crystal & system & method & remark & result \\
\hline
hydroxylated monoclinic HfO2(-111), with 2.3 terminal OH, 2.3 bridging OH and 2.3 H2O per nm² & one impact of a neutral 25 eV Ar atom, target at 0 K, bombarded at normal incidence, line of incidence 1.16 Å from H (0.2 Å above the surface) and 1.18 Å from O (0.3 Å deep), depth zero at the highest host atom, negative on the vacuum side & r2SCAN molecular dynamics & the total energy wasn't well conserved; one trajectory, not a mean & substrate kinetic energy E$_k$ at 42.1 fs 5.10 eV; substrate kinetic energy E$_k$ at 51.6 fs 7.23 eV; substrate kinetic energy E$_k$ at 59.4 fs 7.19 eV; substrate kinetic energy E$_k$ at 71.3 fs 6.78 eV; substrate kinetic energy E$_k$ at 97.1 fs 7.35 eV; substrate kinetic energy E$_k$ at 107.7 fs 6.59 eV \\
β-Si$_3$N$_4$(0001) terminated by 6.0 NH$_2$ and 6.0 NH per nm², dosed with 5.3 HCl per nm² & one impact of a neutral 25 eV Ar atom, incident along the normal, on a line that passes 1.56 Å from Cl 2.5 Å above the top and 0.60 Å from H 0.7 Å above the top, slab at 0 K, depths below the host's highest atom, negative above it & r2SCAN molecular dynamics & one trajectory, not a mean & substrate kinetic energy E$_k$ at 39 fs 4.82 eV; substrate kinetic energy E$_k$ at 46 fs 4.38 eV; substrate kinetic energy E$_k$ at 71 fs 7.50 eV; substrate kinetic energy E$_k$ at 72.4 fs 8.05 eV; substrate kinetic energy E$_k$ at 206.8 fs 8.19 eV; substrate kinetic energy E$_k$ at 329 fs 6.43 eV \\
Si(111), with one Cl on each top Si atom & one impact of a neutral 25 eV Ar atom, incident along the normal, on a line that passes 1.72 Å from Cl 2.1 Å above the top and 1.72 Å from Si at the top, slab at 0 K, depths below the host's highest atom, negative above it & r2SCAN molecular dynamics & one trajectory, not a mean & substrate kinetic energy E$_k$ at 40.6 fs 6.03 eV; substrate kinetic energy E$_k$ at 49.3 fs 7.26 eV; substrate kinetic energy E$_k$ at 53.8 fs 9.23 eV; substrate kinetic energy E$_k$ at 77.1 fs 10.22 eV; substrate kinetic energy E$_k$ at 120.6 fs 5.49 eV; substrate kinetic energy E$_k$ at 174.6 fs 7.23 eV \\
clean TiN(100) surface & one impact of a neutral 25 eV O atom, impinging along the normal, 0.1 Å from the highest Ti atom, its line 0.10 Å from an Ti 0.2 Å down and 0.10 Å from an N 2.2 Å down, 0 K slab, depth counted downward from the host's highest atom, negative above it & r2SCAN molecular dynamics & the pseudopotentials make the closest collision's repulsion too high; one trajectory, not a mean & substrate kinetic energy E$_k$ at 23.7 fs 9.94 eV; substrate kinetic energy E$_k$ at 65.3 fs 6.73 eV; substrate kinetic energy E$_k$ at 148.9 fs 6.42 eV \\
α-quartz SiO2(0001) with 9.7 geminal silanols per nm² & one impact of a neutral 50 eV Ar atom, incident along the normal, aimed at a point 0.1 Å from the highest Si atom, on a line that passes 1.36 Å from O at the top and 1.42 Å from O 0.2 Å below the top, slab at 0 K, depths below the host's highest atom, negative above it & r2SCAN molecular dynamics & the total energy wasn't well conserved; one trajectory, not a mean & substrate kinetic energy E$_k$ at 190.4 fs 16.96 eV; substrate kinetic energy E$_k$ at 392.1 fs 10.31 eV \\
substrate-free single-layer h-BN & one impact of a neutral 50 eV Ar atom, incident at 75° from the normal, on a line that passes 1.94 Å from N at the top and 1.56 Å from B at the top, slab at 0 K, depths below the host's highest atom, negative above it & r2SCAN molecular dynamics & one trajectory, not a mean & substrate kinetic energy E$_k$ at 158.3 fs 2.08 eV \\
copper (111) after deposition of 9.1 Cl per nm² onto the bare surface & one impact of a neutral 15 eV Ar atom, target at 0 K, bombarded at normal incidence, line of incidence 0.84 Å from Cl (1.6 Å above the surface) and 0.17 Å from Cu (0.4 Å deep), depth zero at the highest host atom, negative on the vacuum side & r2SCAN molecular dynamics & the total energy wasn't well conserved; one trajectory, not a mean & substrate kinetic energy E$_k$ at 1.3 fs 0.00 eV; substrate kinetic energy E$_k$ at 8.9 fs 0.00 eV; substrate kinetic energy E$_k$ at 16.6 fs 0.02 eV; substrate kinetic energy E$_k$ at 24.9 fs 0.65 eV; substrate kinetic energy E$_k$ at 31.1 fs 3.00 eV; substrate kinetic energy E$_k$ at 38.7 fs 5.86 eV \\